First-principles data

With GGA-PBEsol, we obtain for polar orthorhombic (Pca21) ZrO2 with Sc on 6.25% of the cation sites and compensating vacancies on 1.56% of the O sites ((001) thin film under +2% epitaxial strain, equal biaxial, one Zr30Sc2O63 SQS supercell, single-domain, Cartesian 1 along the longest lattice vector of the polar cell, 3 along +P with fluorite as the zero of polarization) (remark: not checked against measurements) a C11 of 248 GPa, a C22 of 339 GPa, a C33 of 332 GPa, a C23 of 106 GPa, a C13 of 76 GPa and a C12 of 78 GPa.
With GGA-PBEsol, we obtain for wurtzite Al0.67Sc0.33N with La on 4.17% of the cation sites (stress-free, one quasi-random Al30Sc16La2N48 cell, single domain) (remark: not checked against measurements) a C11 of 271 GPa, a C12 of 142 GPa, a C13 of 126 GPa, a C33 of 184 GPa and a C44 of 87 GPa.
Calculations on wurtzite AlN doped with 16.7% Lu on the cation sites ((0001) thin film under -3% biaxial strain, one quasirandom Al40Lu8N48 supercell, monodomain state) with r²SCAN (remark: not checked against measurements) yield a C11 of 372 GPa, a C12 of 170 GPa, a C13 of 127 GPa, a C33 of 363 GPa and a C44 of 85 GPa.
Calculations on wurtzite GaN with Ca on 16.7% of the cation sites and Si on 16.7% of the cation sites ((0001) film at -2% biaxial strain, one quasi-random Ga32Ca8Si8N48 cell, single domain) with r²SCAN+rVV10 (remark: not checked against measurements) yield a C11 of 306 GPa, a C12 of 145 GPa, a C13 of 106 GPa, a C33 of 317 GPa and a C44 of 69 GPa.
With r²SCAN+rVV10, we obtain for wurtzite Al0.67Sc0.33N doped with 16.7% Ga on the cation sites ((0001) thin film under -2% biaxial strain, one quasirandom Al24Sc16Ga8N48 supercell, monodomain state) (remark: not checked against measurements) a C11 of 323 GPa, a C12 of 163 GPa, a C13 of 137 GPa, a C33 of 271 GPa and a C44 of 82 GPa.
Calculations on Al0.67Sc0.33N (wurtzite), Zn content 4.17% and Ti content 4.17% of cation sites (cell and ions relaxed to zero stress, one Al28Sc16Ti2Zn2N48 SQS cell, single ferroelectric domain) with GGA-PBEsol (remark: not checked against measurements) yield a C11 of 286 GPa, a C12 of 149 GPa, a C13 of 134 GPa, a C33 of 168 GPa and a C44 of 93 GPa.
With r²SCAN, we obtain for polar orthorhombic (Pca2_1) ZrO2, Gd on 6.25% of cation sites, Ga on 6.25% of cation sites, compensating O vacancies on 3.12% of O sites (no applied stress, random alloy modelled by one Zr28Gd2Ga2O62 SQS, single-domain, axis convention: 1 the longest axis, 3 parallel to P on the fluorite-referenced branch) (remark: not checked against measurements) a C11 of 271 GPa, a C22 of 309 GPa, a C33 of 365 GPa, a C23 of 126 GPa, a C13 of 87 GPa and a C12 of 124 GPa.
With r²SCAN, we obtain for polar orthorhombic (Pca2_1) HfO2, La on 3.12% of cation sites, Al on 3.12% of cation sites, compensating O vacancies on 1.56% of O sites (no applied stress, random alloy modelled by one Hf30LaAlO63 SQS, single-domain, axis convention: 1 the longest axis, 3 parallel to P on the fluorite-referenced branch) (remark: not checked against measurements) a C11 of 363 GPa, a C22 of 369 GPa, a C33 of 369 GPa, a C23 of 116 GPa, a C13 of 101 GPa and a C12 of 133 GPa.
Calculations on Ge-doped polar orthorhombic Hf0.5Zr0.5O2 (Pca2₁) with Ge on 6.25% of cation sites ((111) thin film under -1% epitaxial strain, equal biaxial, one Hf15Zr15Ge2O64 SQS supercell, single-domain, Cartesian 1 along the longest lattice vector of the polar cell, 3 along +P with fluorite as the zero of polarization) with r²SCAN (remark: not checked against measurements) yield a C11 of 311 GPa, a C22 of 389 GPa, a C33 of 393 GPa, a C23 of 136 GPa, a C13 of 95 GPa and a C12 of 124 GPa.
With LDA, we obtain for polar orthorhombic (Pca21) ZrO2 with Sr on 3.12% of the cation sites and compensating vacancies on 1.56% of the O sites ((001) thin film under -2% epitaxial strain, equal biaxial, one Zr31SrO63 SQS supercell, single-domain, Cartesian 1 along the longest lattice vector of the polar cell, 3 along +P with fluorite as the zero of polarization) (remark: not checked against measurements) a C11 of 430 GPa, a C22 of 366 GPa, a C33 of 389 GPa, a C23 of 140 GPa, a C13 of 148 GPa and a C12 of 200 GPa.
Calculations on wz-ZnO with 6.25% of the O sites vacant and no compensating defects (Zn48O45 supercell, zero stress, monodomain) with LDA (remark: not checked against measurements) yield a C11 of 209 GPa, a C12 of 122 GPa, a C13 of 105 GPa, a C33 of 217 GPa and a C44 of 40 GPa.
Calculations on wurtzite AlN with Hf on 4.17% of the cation sites and C on 4.17% of the anion sites (stress-free, one quasi-random Al46Hf2C2N46 cell, single domain) with HSE06 (remark: not checked against measurements) yield a C11 of 391 GPa, a C12 of 147 GPa, a C13 of 111 GPa, a C33 of 351 GPa and a C44 of 123 GPa.
Calculations on polar orthorhombic (Pca21) Hf0.5Zr0.5O2 with Ca on 3.12% of the cation sites and compensating vacancies on 1.56% of the O sites ((111) thin film under +2% epitaxial strain, equal biaxial, one Zr16Hf15CaO63 SQS supercell, single-domain, Cartesian 1 along the longest lattice vector of the polar cell, 3 along +P with fluorite as the zero of polarization) with LDA (remark: not checked against measurements) yield a C11 of 325 GPa, a C22 of 382 GPa, a C33 of 381 GPa, a C23 of 127 GPa, a C13 of 108 GPa and a C12 of 138 GPa.
Calculations on polar orthorhombic ZrO2 containing Si on 3.12% of cation sites and uncompensated V_O on 1.56% of O sites (no applied stress, random alloy modelled by one Zr31SiO63 SQS, single-domain, axis convention: 1 the longest axis, 3 parallel to P on the fluorite-referenced branch) with r²SCAN (remark: not checked against measurements) yield a C11 of 328 GPa, a C22 of 364 GPa, a C33 of 361 GPa, a C23 of 120 GPa, a C13 of 95 GPa and a C12 of 123 GPa.
Calculations on wurtzite Al0.67Sc0.33N doped with 8.33% La on the cation sites ((0001) thin film under 0% biaxial strain, one quasirandom Al28Sc16La4N48 supercell, monodomain state) with GGA-PBEsol (remark: not checked against measurements) yield a C11 of 241 GPa, a C12 of 135 GPa, a C13 of 120 GPa, a C33 of 193 GPa and a C44 of 77 GPa.
Calculations on Ti-doped polar orthorhombic ZrO2 (Pca2₁) with Ti on 18.8% of cation sites (no applied stress, random alloy modelled by one Zr26Ti6O64 SQS, single-domain, axis convention: 1 the longest axis, 3 parallel to P on the fluorite-referenced branch) with LDA (remark: not checked against measurements) yield a C11 of 332 GPa, a C22 of 372 GPa, a C33 of 357 GPa, a C23 of 116 GPa, a C13 of 89 GPa and a C12 of 125 GPa.
Calculations on AlN (wurtzite), Mg content 8.33% and Hf content 8.33% of cation sites (cell and ions relaxed to zero stress, one Al40Mg4Hf4N48 SQS cell, single ferroelectric domain) with r²SCAN (remark: not checked against measurements) yield a C11 of 356 GPa, a C12 of 139 GPa, a C13 of 114 GPa, a C33 of 305 GPa and a C44 of 110 GPa.
Calculations on Si-doped polar orthorhombic Hf0.5Zr0.5O2 (Pca2₁) with Si on 3.12% of cation sites (no applied stress, random alloy modelled by one Zr16Hf15SiO64 SQS, single-domain, axis convention: 1 the longest axis, 3 parallel to P on the fluorite-referenced branch) with HSE06 (remark: not checked against measurements) yield a C11 of 360 GPa, a C22 of 397 GPa, a C33 of 387 GPa, a C23 of 132 GPa, a C13 of 104 GPa and a C12 of 138 GPa.
With r²SCAN+rVV10, we obtain for wurtzite Al0.67Sc0.33N with Lu on 12.5% of the cation sites (stress-free, one quasi-random Al26Sc16Lu6N48 cell, single domain) (remark: not checked against measurements) a C11 of 278 GPa, a C12 of 154 GPa, a C13 of 135 GPa, a C33 of 172 GPa and a C44 of 104 GPa.
With GGA-PBEsol, we obtain for AlN (wurtzite), Zn content 8.33% and Ti content 8.33% of cation sites (cell and ions relaxed to zero stress, one Al40Zn4Ti4N48 SQS cell, single ferroelectric domain) (remark: not checked against measurements) a C11 of 347 GPa, a C12 of 140 GPa, a C13 of 115 GPa, a C33 of 304 GPa and a C44 of 100 GPa.
Calculations on w-Al0.75Sc0.25N with 6.25% Si and 2.08% compensating vacancies on the cation sublattice ((0001) thin film under -1% biaxial strain, one quasirandom Al32Sc12Si3N48 supercell, monodomain state) with LDA (remark: not checked against measurements) yield a C11 of 328 GPa, a C12 of 159 GPa, a C13 of 126 GPa, a C33 of 248 GPa and a C44 of 91 GPa.
With LDA, we obtain for polar orthorhombic (Pca21) ZrO2 with Lu on 12.5% of the cation sites and Ta on 12.5% of the cation sites (stress-free, one quasi-random Zr24Lu4Ta4O64 cell, single domain, axis 1 the long one and 3 along the polarization as counted from fluorite) (remark: not checked against measurements) a C11 of 389 GPa, a C22 of 386 GPa, a C33 of 362 GPa, a C23 of 131 GPa, a C13 of 124 GPa and a C12 of 160 GPa.
Calculations on AlN (wurtzite), Be content 16.7% and Sn content 16.7% of cation sites (cell and ions relaxed to zero stress, one Al32Be8Sn8N48 SQS cell, single ferroelectric domain) with r²SCAN+rVV10 (remark: not checked against measurements) yield a C11 of 359 GPa, a C12 of 127 GPa, a C13 of 104 GPa, a C33 of 344 GPa and a C44 of 105 GPa.
Calculations on polar orthorhombic ZrO2 (Pca2₁) with N on 3.12% of anion sites, charge-compensated by vacancies on 1.56% of O sites (σ = 0, Zr32O61N2 simulation cell, monodomain, direction 1 = longest axis, direction 3 = +P defined from the fluorite structure) with HSE06 (remark: not checked against measurements) yield a C11 of 358 GPa, a C22 of 400 GPa, a C33 of 405 GPa, a C23 of 134 GPa, a C13 of 106 GPa and a C12 of 139 GPa.
With r²SCAN+rVV10, we obtain for wurtzite AlN with In on 8.33% of the cation sites ((0001) film at +2% biaxial strain, one quasi-random Al44In4N48 cell, single domain) (remark: not checked against measurements) a C11 of 351 GPa, a C12 of 110 GPa, a C13 of 104 GPa, a C33 of 317 GPa and a C44 of 119 GPa.
Calculations on wurtzite AlN doped with 33.3% Lu on the cation sites (cell and ions relaxed to zero stress, one Al32Lu16N48 SQS cell, single ferroelectric domain) with GGA-PBEsol (remark: not checked against measurements) yield a C11 of 269 GPa, a C12 of 136 GPa, a C13 of 125 GPa, a C33 of 209 GPa and a C44 of 84 GPa.
Calculations on Pca2₁ ZrO2 with Y on 6.25% and Nb on 6.25% of the cation sites ((001) thin film under 0% epitaxial strain, equal biaxial, one Zr28Y2Nb2O64 SQS supercell, single-domain, Cartesian 1 along the longest lattice vector of the polar cell, 3 along +P with fluorite as the zero of polarization) with GGA-PBEsol (remark: not checked against measurements) yield a C11 of 349 GPa, a C22 of 367 GPa, a C33 of 355 GPa, a C23 of 123 GPa, a C13 of 108 GPa and a C12 of 139 GPa.
With r²SCAN+rVV10, we obtain for polar orthorhombic (Pca21) Hf0.5Zr0.5O2 with Er on 6.25% of the cation sites and compensating vacancies on 1.56% of the O sites (stress-free, one quasi-random Hf15Zr15Er2O63 cell, single domain, axis 1 the long one and 3 along the polarization as counted from fluorite) (remark: not checked against measurements) a C11 of 377 GPa, a C22 of 387 GPa, a C33 of 381 GPa, a C23 of 128 GPa, a C13 of 117 GPa and a C12 of 151 GPa.
Calculations on Pca2₁ ZrO2 with Mg on 3.12% and W on 3.12% of the cation sites (no applied stress, random alloy modelled by one Zr30MgWO64 SQS, single-domain, axis convention: 1 the longest axis, 3 parallel to P on the fluorite-referenced branch) with r²SCAN+rVV10 (remark: not checked against measurements) yield a C11 of 347 GPa, a C22 of 375 GPa, a C33 of 366 GPa, a C23 of 120 GPa, a C13 of 98 GPa and a C12 of 133 GPa.
With GGA-PBEsol, we obtain for wurtzite GaN doped with 16.7% Gd on the cation sites ((0001) thin film under +3% biaxial strain, one quasirandom Ga40Gd8N48 supercell, monodomain state) (remark: not checked against measurements) a C11 of 237 GPa, a C12 of 94 GPa, a C13 of 94 GPa, a C33 of 237 GPa and a C44 of 79 GPa.
Calculations on AlN (wurtzite), Mg content 16.7% and Zr content 16.7% of cation sites ((0001) thin film under +1% biaxial strain, one quasirandom Al32Mg8Zr8N48 supercell, monodomain state) with r²SCAN+rVV10 (remark: not checked against measurements) yield a C11 of 296 GPa, a C12 of 133 GPa, a C13 of 120 GPa, a C33 of 208 GPa and a C44 of 104 GPa.
Calculations on Pca2₁ HfO2 with Gd on 12.5% and Nb on 12.5% of the cation sites (no applied stress, random alloy modelled by one Hf24Gd4Nb4O64 SQS, single-domain, axis convention: 1 the longest axis, 3 parallel to P on the fluorite-referenced branch) with LDA (remark: not checked against measurements) yield a C11 of 383 GPa, a C22 of 391 GPa, a C33 of 360 GPa, a C23 of 133 GPa, a C13 of 122 GPa and a C12 of 159 GPa.